{"compound": "(010)-oriented Li3Sr2Ge5 surface", "space_group": "Ibam, no. 72", "method": "r2SCAN", "E_vac − EF [eV]": 3.88}
{"compound": "(100)-oriented ErPt2Si2 surface", "space_group": "P4/nmm, no. 129", "method": "r2SCAN", "E_vac − EF [eV]": 4.40}
{"compound": "(001)-oriented orthorhombic nickel monosilicide surface", "space_group": "Pnma, no. 62", "system": "spin-restricted", "lab value": "NiSi (Pnma): work function = 4.82 eV", "method": "r2SCAN", "E_vac − EF [eV]": 4.52}
{"compound": "(010)-oriented La4Pt3Te surface", "space_group": "Cmcm, no. 63", "method": "r2SCAN+rVV10", "E_vac − EF [eV]": 3.47}
{"compound": "(10-1)-oriented MgTi5N6 surface", "space_group": "C2/m, no. 12", "method": "r2SCAN", "E_vac − EF [eV]": 2.65}
{"compound": "(20-1)-oriented Sc6O5 surface", "space_group": "C2/m, no. 12", "method": "r2SCAN+rVV10", "E_vac − EF [eV]": 3.15}
{"compound": "(101)-oriented Ta4FeCu surface", "space_group": "P4/mcc, no. 124", "method": "r2SCAN", "E_vac − EF [eV]": 4.23}
{"compound": "(130)-oriented Ti4GeN2 surface", "space_group": "Cmcm, no. 63", "method": "r2SCAN", "E_vac − EF [eV]": 3.79}
{"compound": "Sc2N", "space_group": "R-3m", "system": "(10-17) surface", "method": "PBEsol", "E_vac − EF [eV]": 3.08}
{"compound": "(001)-oriented neptunium diarsenide surface", "space_group": "P4/nmm, no. 129", "method": "r2SCAN+rVV10", "E_vac − EF [eV]": 4.89}
{"compound": "(114)-oriented TiV2B4 surface", "space_group": "Immm, no. 71", "method": "r2SCAN", "E_vac − EF [eV]": 4.08}
{"compound": "(001)-oriented HfWSi surface", "space_group": "Pnma, no. 62", "method": "r2SCAN", "E_vac − EF [eV]": 4.35}
{"compound": "(001)-oriented NdScSb surface", "space_group": "I4/mmm, no. 139", "method": "r2SCAN", "E_vac − EF [eV]": 2.44}
{"compound": "(100)-oriented ScTeSe4 surface", "space_group": "C2/m, no. 12", "method": "rev-vdW-DF2", "E_vac − EF [eV]": 6.09}
{"compound": "ScZr2Si2", "space_group": "P4/mbm", "system": "(111) surface", "method": "r2SCAN", "E_vac − EF [eV]": 4.02}
{"compound": "(10-1)-oriented Zn3Bi4Sb2 surface", "space_group": "P-1, no. 2", "method": "r2SCAN+rVV10", "E_vac − EF [eV]": 4.10}
{"compound": "(100)-oriented NaCl-type tin monoarsenide surface", "method": "r2SCAN", "E_vac − EF [eV]": 4.28}
{"compound": "HfZr4O", "space_group": "C2/c", "system": "(010) surface", "method": "r2SCAN+rVV10", "E_vac − EF [eV]": 3.78}
{"compound": "(171)-oriented Hf2CuSi4 surface", "space_group": "Cmcm, no. 63", "method": "r2SCAN", "E_vac − EF [eV]": 4.45}
{"compound": "(013)-oriented Y2Co2Cu surface", "space_group": "Immm, no. 71", "method": "r2SCAN", "E_vac − EF [eV]": 3.29}
{"compound": "(11-20)-oriented Zr5Pb3Sn surface", "space_group": "P63/mcm, no. 193", "method": "r2SCAN", "E_vac − EF [eV]": 3.93}
{"compound": "(111)-oriented Nb12InSn3 surface", "space_group": "Pmmm, no. 47", "method": "PBEsol", "E_vac − EF [eV]": 3.96}
{"compound": "Ti2GaN", "space_group": "P63/mmc", "system": "(10-10) surface", "method": "r2SCAN", "E_vac − EF [eV]": 3.88}
{"compound": "(102)-oriented Sc2RhIn surface", "space_group": "P4/mmm, no. 123", "method": "r2SCAN", "E_vac − EF [eV]": 3.75}
{"compound": "(110)-oriented body-centered cubic wolfram surface", "lab value": "work function = 5.25 eV (bcc, single crystal, (110) face, field emission retarding potential)", "method": "r2SCAN+rVV10", "E_vac − EF [eV]": 4.98}
{"compound": "(103)-oriented BiTh2N2 surface", "space_group": "I4/mmm, no. 139", "method": "r2SCAN", "E_vac − EF [eV]": 3.17}
{"compound": "(112)-oriented ScCuIn2 surface", "space_group": "Cmcm, no. 63", "method": "r2SCAN+rVV10", "E_vac − EF [eV]": 4.31}
{"compound": "(112)-oriented Sc5O2 surface", "space_group": "C2/c, no. 15", "method": "r2SCAN", "E_vac − EF [eV]": 3.30}
{"compound": "(110)-oriented FeNi2 surface", "space_group": "Immm, no. 71", "method": "r2SCAN", "E_vac − EF [eV]": 4.98}
{"compound": "(331)-oriented V2TcOs surface", "space_group": "Fm-3m, no. 225", "method": "r2SCAN", "E_vac − EF [eV]": 4.39}
{"compound": "La3Pd4", "space_group": "R-3", "system": "(10-10) surface", "method": "PBEsol", "E_vac − EF [eV]": 2.84}
{"compound": "Ti3Pt7", "space_group": "C2/m", "system": "(310) surface", "method": "r2SCAN", "E_vac − EF [eV]": 4.59}